DFT results

| Formula | Space group | Case | Theory | Result |
|---|---|---|---|---|
| Al20Zn7Mo9 | C2/m | (023) surface | r2SCAN | surface energy γ 1.79 J m⁻² |
| HgOsTa2 | P4/nmm | - | r2SCAN | shear modulus 64 GPa; Young's modulus of elasticity 171 GPa |